| Compound | Space group | Theory | Remark | RuBi$_2$–RuPb$_2$ mixing energy (Pnnm endmembers as reference) [meV/atom] |
|---|---|---|---|---|
| Ru$_2$BiPb$_3$ | C2/m | DFT (PBEsol) | doubtful: the cell and its end members may not have kept one structure | 43.54 |